Simulation summary

When As on Si's site next to Cl on C's site in 4H-SiC (P63mc) (4H polytype, charge +1, spin 1/2, on the hexagonal site of C and the hexagonal site of Si, about Cs symmetry, nucleus: As with 3 C at 1.91 Å and 3 Si at 2.51 Å, part of the defect, 4.23 Å from the atom with the most spin) is calculated with PBEsol on HSE06 geometries, the ⁷⁵As nuclear quadrupole coupling constant is -182 MHz and the Voronoi atomic spin population ρ is 0.001 electrons. We ran r²SCAN on HSE06 geometries on a complex of an arsenic vacancy and a silicon-for-arsenic substitution (V$_\text{As}$–Si$_\text{As}$) in zinc-blende AsGa (F$\bar{4}$3m, No. 216) (charge +1, spin 1/2, about Cs symmetry, nucleus: As with 4 Ga at 2.45 to 2.48 Å, 2.46 Å from the atom with the most spin, mean of 2 alike) (remark: this charge is never the stable one) and found that its ⁷⁵As nuclear quadrupole coupling constant is 27.0 MHz and its Voronoi atomic spin population ρ is 0.040 electrons.